Computed values

Calculations on the interchange of one Ag atom and one Ca atom in Ca₃Ag₈ (Im3̄m) (charge: 0) with r²SCAN yield an energy to exchange two nearby atoms of 0.97 eV.
With r²SCAN, we obtain for Be and Cd on each other's sites in BeCdSn2P4 (I-4) (charge: 0) an energy to exchange two nearby atoms of 0.15 eV.
Calculations on the interchange of one Ca atom and one Mo atom in Ca₃MoO₆ (P2₁/c) (charge: 0) with r²SCAN yield an energy to exchange two nearby atoms of 3.82 eV.
Calculations on the interchange of one F atom and one O atom in KNOF₂ (Pnma) (charge: 0) with r²SCAN (remark: ends as another defect, in which an exchanged atom lies far from the site that it was given) yield an energy to exchange two nearby atoms of 0.65 eV.
Calculations on B and Ru on each other's sites in Ru7B3 (P63mc) (charge: 0) with r²SCAN yield an energy to exchange two nearby atoms of 4.89 eV.
Calculations on the interchange of one Sm atom and one Te atom in SmTe₃ (Cmcm) (charge: 0) with r2SCAN+rVV10 yield an energy to exchange two nearby atoms of 1.92 eV.
Calculations on Cu and In on each other's sites in ScCu4In (F-43m) (charge: 0) with r²SCAN yield an energy to exchange two nearby atoms of 1.24 eV.
With r²SCAN, we obtain for Cu and Zn on each other's sites in Cu2ZnSiSe4 (Pmn21) (charge: 0) an energy to exchange two nearby atoms of 0.18 eV.
Calculations on Cu and La on each other's sites in LaCuOS (P4/nmm) (charge: 0) with r²SCAN yield an energy to exchange two nearby atoms of 6.51 eV.
With r2SCAN+rVV10, we obtain for the interchange of one Pt atom and one Te atom in PtTe (R3̄m) (charge: 0) an energy to exchange two nearby atoms of 2.46 eV.
With r²SCAN, we obtain for the interchange of one Al atom and one Ir atom in B2 IrAl (Pm3̄m) (charge: 0) an energy to exchange two nearby atoms of 4.10 eV.
Calculations on the interchange of one Ta atom and one Ti atom in TiTa₃C₄ (Pm3̄m) (charge: 0) with r²SCAN yield an energy to exchange two nearby atoms of 0.09 eV.